unmodified (-111) face of monoclinic-phase ZrO2, reaction Zr(acac)4* + 4 H* (on O) → Zr vacancy holding 4 H + Zr(acac)4(g) at a top Zr atom (originally bonded to 6 O), 1.33 nm² cell; r2SCAN+rVV10 (remark: not checked against measurements; a state may be metastable; crowded by its periodic images); desorption energy of the etch product: 3.98 eV
Cl-covered monoclinic HfO2(-111), 9.2 Cl atoms/nm², reaction HfBr3* + Cl* → Hf vacancy + HfClBr3(g) at a top Hf atom (originally bonded to 4 O and 3 Cl), 1.31 nm² cell; r2SCAN+rVV10 (remark: not checked against measurements; includes the strain of a crowded layer; may include a rearrangement of the surface); desorption energy of the etch product: 1.51 eV
α-AlF3(01-12) plus one AlF3 unit, reaction AlBr2* + F* → AlFBr2(g) at the added Al atom (originally bonded to 5 F), 1.92 nm² cell; HSE06-D3(BJ)//r2SCAN+rVV10 (remark: not checked against measurements; a state may be metastable); desorption energy of the etch product: 2.89 eV
β-ZrF4(100) slab, reaction Zr(HCOO)3* + F* → Zr vacancy + ZrF(HCOO)3(g) at a top Zr atom (originally bonded to 6 F), 1.54 nm² cell; rev-vdW-DF2//r2SCAN+rVV10 (remark: not checked against measurements); desorption energy of the etch product: 3.83 eV
fluorinated wurtzite ZnO(10-10), with 11.9 F per nm², reaction Zn(NMe2)* + F* → Zn vacancy + ZnF(NMe2)(g) at a top Zn atom (originally bonded to 4 F and 1 O), 1.34 nm² cell; ωB97M-V//r2SCAN+rVV10 (remark: not checked against measurements; the surface is metastable, as it has a lower form); desorption energy of the etch product: 3.37 eV
clean MnO(100), reaction Mn(acac)2* + 2 H* (on O) → Mn vacancy holding 2 H + Mn(acac)2(g) at a top Mn atom (originally bonded to 5 O), 1.35 nm² cell; RPBE//r2SCAN+rVV10 (remark: not checked against measurements; a state may be metastable; a structure isn't fully relaxed); desorption energy of the etch product: -0.22 eV
ZnF2 (110) surface, reaction Zn(py)* + 2 F* → Zn vacancy + ZnF2(py)(g) (py = pyridine) at a top Zn atom (originally bonded to 5 F), 1.65 nm² cell; RPBE//r2SCAN+rVV10 (remark: not checked against measurements); desorption energy of the etch product: 1.79 eV
m-ZrO2(-111) fluorinated to 18.0 F per nm², reaction Zr(THF)* + 4 F* → Zr vacancy + ZrF4(THF)(g) at a top Zr atom (originally bonded to already come out onto the surface, 6.4 Å from its site, and has 6 F), in a rebuilt form of the surface, 1.33 nm² cell; RPBE//r2SCAN+rVV10 (remark: not checked against measurements; includes a rearrangement of the surface; the surface has many rebuilt forms, and lower ones may exist; the surface is metastable, as it has a lower form); desorption energy of the etch product: 0.46 eV
MnCl2 (10-14) surface, reaction Mn(acac)* + Cl* → Mn vacancy + MnCl(acac)(g) at a top Mn atom (originally bonded to 5 Cl), 1.58 nm² cell; rev-vdW-DF2//r2SCAN+rVV10 (remark: not checked against measurements); desorption energy of the etch product: 1.97 eV
β-ZrF4(-111) slab, reaction Zr(acac)* + 3 F* → Zr vacancy + ZrF3(acac)(g) at a top Zr atom (originally bonded to 6 F), 1.80 nm² cell; rev-vdW-DF2//r2SCAN+rVV10 (remark: not checked against measurements); desorption energy of the etch product: 2.16 eV
delta-ZnCl2 (100), reaction Zn(acac)* + Cl* → Zn vacancy + ZnCl(acac)(g) at a top Zn atom (originally bonded to 4 Cl), 1.82 nm² cell; RPBE//r2SCAN+rVV10 (remark: not checked against measurements); desorption energy of the etch product: 0.45 eV
LaCl3 (10-10) surface, reaction La(CO)2* + 3 Cl* → La vacancy + LaCl3(CO)2(g) at a top La atom (originally bonded to 8 Cl), 1.96 nm² cell; rev-vdW-DF2//r2SCAN+rVV10 (remark: not checked against measurements; a state may be metastable); desorption energy of the etch product: 4.15 eV
F-terminated β-Ga2O3(010) (11.6 F/nm²), reaction Ga(acac)* + 2 F* → Ga vacancy + GaF2(acac)(g) at a top Ga atom (originally bonded to 3 F and 2 O), 1.37 nm² cell; ωB97M-V//r2SCAN+rVV10 (remark: not checked against measurements; the surface is metastable, as it has a lower form); desorption energy of the etch product: 4.91 eV
amorphous HfF4 model, reaction HfCl* + 3 F* → Hf vacancy + HfF3Cl(g) at a top Hf atom (originally bonded to 6 F), 1.39 nm² cell; ωB97M-V//r2SCAN+rVV10 (remark: not checked against measurements; one site of one small amorphous model); desorption energy of the etch product: 3.06 eV
SnF4 (001) surface, reaction Sn(PMe3)* + 4 F* → Sn vacancy + SnF4(PMe3)(g) at a top Sn atom (originally bonded to 6 F), 1.65 nm² cell; HSE06-D3(BJ)//r2SCAN+rVV10 (remark: not checked against measurements; a state may be metastable); desorption energy of the etch product: 4.93 eV
CaF2 (111) surface, reaction CaBr* + F* → Ca vacancy + CaFBr(g) at a top Ca atom (originally bonded to 7 F), 1.52 nm² cell; rev-vdW-DF2//r2SCAN+rVV10 (remark: not checked against measurements); desorption energy of the etch product: 5.81 eV